[LDA] Re2SSeTe2 (space group R3m) (remark: doubtful: it relaxed to a cell whose proportions differ from the given one's by over 8%): formation energy = -0.04 eV per atom
[r2SCAN] La2PtAuGa4Al8 (space group I4/mmm): formation energy = -0.68 eV per atom